Simulation summary

At the r²SCAN level, PtZr₂Mg (P4mm, #99) shows a density of states at the Fermi level with spin-orbit coupling of 0.47 per eV per atom and an atomization energy per atom with SOC of 5.05 eV/atom.